DFT results

CH2-bridged OSG (SiCOH) with CH2 at 25% of the bridging sites (modeled as Si32C16O48H32), reaction Si-C + H2S → Si-SH + H-C of one molecule with one Si-C bond, transition state for one representative 1.84 Å Si–C bond, attacked Si coordinated by 3 O and 1 C, leaving C by 2 H and 2 Si at 110°, 110° and 110° to that bond by r²SCAN+rVV10 (remark: the glass is a bond-switching model; other bonds change too) => magnitude of the imaginary frequency with all other glass atoms fixed 321 1/cm, Si···C separation of the attacked centre and the leaving atom 2.31 Å, distance of the molecule's sulfur atom from the attacked silicon atom 2.83 Å, internuclear distance r from the transferred H to the S of the attacking molecule 2.06 Å, distance between the leaving C and the transferred H 1.20 Å
Hf2Si2O5N2 glass, reaction Si-O + H2 → Si-H + H-O of one molecule with one Si-O bond, at one 1.61 Å bond picked for a low transition state, with the attacked Si bonded to 3 O and 1 N, and the leaving O to 1 Si and 1 Hf at an angle of 97° to the bond, at the transition state by r²SCAN+rVV10 (remark: a learned potential made the glass; other bonds change too; the attacked bond doesn't fully break; a higher saddle may lie on the way) => magnitude of the imaginary frequency with all other glass atoms fixed 392 1/cm, Si···O separation of the attacked centre and the leaving atom 1.62 Å, Si(attacked)–H(attacking, from the molecule) distance 2.84 Å, interatomic distance between the reacting molecule's attacking H and the migrating H 1.43 Å, distance between the leaving O and the transferred H 1.00 Å
InGaZnO4 glass, reaction Ga-O + CH3OH → Ga-OCH3 + H-O of one molecule with one Ga-O bond, at one 1.86 Å bond picked as typical, with the attacked Ga bonded to 5 O, and the leaving O to 2 Ga, 1 In and 1 Zn at angles of 91°, 100° and 158° to the bond, at the transition state by r²SCAN+rVV10 (remark: a learned potential made the glass; other bonds change too; the attacked bond doesn't fully break) => magnitude of the imaginary frequency with all other glass atoms fixed 353 1/cm, Ga···O separation of the attacked centre and the leaving atom 2.00 Å, distance of the molecule's oxygen atom from the attacked gallium atom 2.44 Å, internuclear distance r from the transferred H to the O of the attacking molecule 1.16 Å, distance between the leaving O and the transferred H 1.24 Å
amorphous GeS2, reaction Ge-S + H2 → Ge-H + H-S of one molecule with one Ge-S bond, at one 2.33 Å bond picked for a low transition state, with the attacked Ge bonded to 4 S, and the leaving S to 3 Ge at angles of 76° and 81° to the bond, at the transition state by r²SCAN+rVV10 (remark: a learned potential made the glass; a higher saddle may lie on the way) => magnitude of the imaginary frequency with all other glass atoms fixed 236 1/cm, Ge···S separation of the attacked centre and the leaving atom 3.57 Å, Ge(attacked)–H(attacking, from the molecule) distance 1.94 Å, interatomic distance between the reacting molecule's attacking H and the migrating H 0.82 Å, distance between the leaving S and the transferred H 2.07 Å
In2O3 glass, reaction In-O + H2S → In-SH + H-O of one molecule with one In-O bond, at the TS, representative 2.1 Å In–O bond, attacked In with 5 O neighbours, leaving O with 4 In neighbours at 99°, 106°, 126° to the bond by r²SCAN+rVV10 (remark: a learned potential made the glass; other bonds change too) => magnitude of the imaginary frequency with all other glass atoms fixed 539 1/cm, In···O separation of the attacked centre and the leaving atom 2.32 Å, distance of the molecule's sulfur atom from the attacked indium atom 2.83 Å, internuclear distance r from the transferred H to the S of the attacking molecule 1.41 Å, distance between the leaving O and the transferred H 1.64 Å
GeSe glass, reaction Ge-Se + HF → Ge-F + H-Se of one molecule with one Ge-Se bond, at one 2.37 Å bond picked as typical, with the attacked Ge bonded to 2 Se and 2 Ge, and the leaving Se to 2 Ge at an angle of 107° to the bond, at the transition state by r²SCAN+rVV10 (remark: a learned potential made the glass) => magnitude of the imaginary frequency with all other glass atoms fixed 43 1/cm, Ge···Se separation of the attacked centre and the leaving atom 2.52 Å, distance of the molecule's fluorine atom from the attacked germanium atom 2.33 Å, internuclear distance r from the transferred H to the F of the attacking molecule 2.12 Å, distance between the leaving Se and the transferred H 1.48 Å
Al3O3N glass, reaction Al-O + NH3 → Al-NH2 + H-O of one molecule with one Al-O bond, at one 1.98 Å bond picked as typical, with the attacked Al bonded to 3 O and 2 N, and the leaving O to 3 Al at angles of 88° and 123° to the bond, at the transition state by r²SCAN+rVV10 (remark: a learned potential made the glass; other bonds change too) => magnitude of the imaginary frequency with all other glass atoms fixed 160 1/cm, Al···O separation of the attacked centre and the leaving atom 3.66 Å, distance of the molecule's nitrogen atom from the attacked aluminum atom 1.93 Å, internuclear distance r from the transferred H to the N of the attacking molecule 1.24 Å, distance between the leaving O and the transferred H 1.18 Å
Si4O5N2 glass, reaction Si-N + HCl → Si-Cl + H-N of one molecule with one Si-N bond, saddle point for a typical Si–N bond (1.73 Å), Si coordinated by 2 O and 2 N, leaving N coordinated by 3 Si, angles to the bond 107° and 129° by r²SCAN+rVV10 (remark: a learned potential made the glass; the attacked bond doesn't fully break) => magnitude of the imaginary frequency with all other glass atoms fixed 346 1/cm, Si···N separation of the attacked centre and the leaving atom 1.82 Å, distance of the molecule's chlorine atom from the attacked silicon atom 2.75 Å, internuclear distance r from the transferred H to the Cl of the attacking molecule 1.76 Å, distance between the leaving N and the transferred H 1.17 Å
Y2O3 glass, reaction Y-O + H2 → Y-H + H-O of one molecule with one Y-O bond, at one 2.28 Å bond picked for a low product, with the attacked Y bonded to 6 O, and the leaving O to 4 Y at angles of 89°, 100° and 134° to the bond, at the transition state by r²SCAN+rVV10 (remark: a learned potential made the glass; other bonds change too; the attacked bond doesn't fully break) => magnitude of the imaginary frequency with all other glass atoms fixed 611 1/cm, Y···O separation of the attacked centre and the leaving atom 2.39 Å, Y(attacked)–H(attacking, from the molecule) distance 2.32 Å, interatomic distance between the reacting molecule's attacking H and the migrating H 0.95 Å, distance between the leaving O and the transferred H 1.33 Å
B- and P-doped silica glass with B:P:Si = 3:2:14 (simulated as Si28B6P4O75), reaction B-O + CH3OH → B-OCH3 + H-O of one molecule with one B-O bond, at one 1.35 Å bond picked for a low product, with the attacked B bonded to 3 O, and the leaving O to 1 B and 1 Si at an angle of 155° to the bond, at the transition state by r²SCAN+rVV10 (remark: the glass is a bond-switching model; a higher saddle may lie on the way) => magnitude of the imaginary frequency with all other glass atoms fixed 1359 1/cm, B···O separation of the attacked centre and the leaving atom 1.59 Å, distance of the molecule's oxygen atom from the attacked boron atom 1.49 Å, internuclear distance r from the transferred H to the O of the attacking molecule 1.35 Å, distance between the leaving O and the transferred H 1.22 Å